Sr₄AuSb₂ in R3̄m, no. 166 by r2SCAN+rVV10 -> mean Bader basin volume (Sr) 22.1 Å³, mean Bader basin volume (Au) 36.3 Å³, mean Bader basin volume (Sb) 57.2 Å³
Pd₃Sb₂Se₂ in C2/m, no. 12 by r²SCAN -> mean Bader basin volume (Pd) 17.7 Å³, mean Bader basin volume (Sb) 23.6 Å³, mean Bader basin volume (Se) 24.2 Å³
Ag₃Se₂ in C2/m, no. 12 by r²SCAN -> mean Bader basin volume (Ag) 17.9 Å³, mean Bader basin volume (Se) 24.1 Å³
HgGeSe in C2/m, no. 12 by r2SCAN+rVV10 -> mean Bader basin volume (Hg) 31.1 Å³, mean Bader basin volume (Ge) 20.0 Å³, mean Bader basin volume (Se) 29.5 Å³
C₂H₇NS in Cc, no. 9 by r2SCAN+rVV10 -> mean Bader basin volume (C) 8.7 Å³, mean Bader basin volume (H) 5.3 Å³, mean Bader basin volume (N) 13.9 Å³, mean Bader basin volume (S) 32.4 Å³
Ti₄Mo₃Ir in Pmmm, no. 47 by r²SCAN -> mean Bader basin volume (Ti) 9.9 Å³, mean Bader basin volume (Mo) 20.2 Å³, mean Bader basin volume (Ir) 22.9 Å³
Ba₂CaPt in Pnna, no. 52 by r²SCAN -> mean Bader basin volume (Ba) 43.1 Å³, mean Bader basin volume (Ca) 40.9 Å³, mean Bader basin volume (Pt) 54.0 Å³
LaPd2GeP in I4mm by r²SCAN -> mean Bader basin volume (La) 20.9 Å³, mean Bader basin volume (Pd) 18.1 Å³, mean Bader basin volume (Ge) 17.0 Å³, mean Bader basin volume (P) 18.5 Å³